DFT results

K2MgH4 [I4/mmm]
functional: HSE06
minimum optical phonon frequency ω_min at the Γ point (imaginary modes negative): 111.1 cm⁻¹

rhombohedral SrZnC₂O₆ [R-3], under biaxial strain of +0.75% in the (10-10) plane
functional: r2SCAN
minimum optical phonon frequency ω_min at the Γ point (imaginary modes negative): 83.03 cm⁻¹
direction-averaged optical dielectric constant: 2.836
n∞ (orientational average): 1.684

γ''-NbNi₃, under uniaxial strain of +2% in the [001] direction
functional: HSE06
minimum optical phonon frequency ω_min at the Γ point (imaginary modes negative): 173.0 cm⁻¹

SnGe4O9 [C2]
functional: MACE-MPA-0 (machine-learned potential)
minimum optical phonon frequency ω_min at the Γ point (imaginary modes negative): 31.68 cm⁻¹

Co2FeGa [P4/mmm], on the lattice of Co2FeAl
functional: r2SCAN
minimum optical phonon frequency ω_min at the Γ point (imaginary modes negative): 145.8 cm⁻¹

α-antimony tritelluride, under uniaxial strain of +1.6% in the [1-100] direction
functional: rVV10
minimum optical phonon frequency ω_min at the Γ point (imaginary modes negative): 44.55 cm⁻¹

tetragonal ordered Sc₀.₆₂₅Al₀.₃₇₅N [P4mm]
functional: PET-MAD-S 1.6 (machine-learned potential)
minimum optical phonon frequency ω_min at the Γ point (imaginary modes negative): 78.06 cm⁻¹

orthorhombic WCuAl [Fmmm]
functional: PBEsol
minimum optical phonon frequency ω_min at the Γ point (imaginary modes negative): 96.42 cm⁻¹

rhombohedral CaLaAsSe [R3m]
functional: r2SCAN
minimum optical phonon frequency ω_min at the Γ point (imaginary modes negative): 104.2 cm⁻¹
direction-averaged optical dielectric constant: 8.040
n∞ (orientational average): 2.836

monoclinic Ga₃Al₂As₃P₂ [Cm], +1.5% [001]/[010] shear strain
functional: PBEsol
minimum optical phonon frequency ω_min at the Γ point (imaginary modes negative): 68.52 cm⁻¹

rhombohedral Hg₂Cd₃S₄Se [R3m]
functional: PET-OMat-S (machine-learned potential)
minimum optical phonon frequency ω_min at the Γ point (imaginary modes negative): 22.76 cm⁻¹

NiAs-type MgSe [P63/mmc], -0.75% biaxial strain in the (0001) plane
functional: PBEsol
minimum optical phonon frequency ω_min at the Γ point (imaginary modes negative): 127.2 cm⁻¹
average κL at 300 K: 5.555 W/m·K
κph(300 K) perpendicular to the c axis: 4.856 W/m·K
c-axis lattice thermal conductivity at 300 K: 6.955 W/m·K
average κL at 300 K (isotopically pure): 5.746 W/m·K